DFT results

HSE gives BaHf<sub>3</sub>V<sub>8</sub>O<sub>24</sub> in P-1, #2 a volume of 14 Å³ per atom.